| compound | space group | case | functional | hole mass (harmonic mean over directions) [m_e] |
|---|---|---|---|---|
| MoSTe | R3m | 4 GPa | TASK | 0.681 |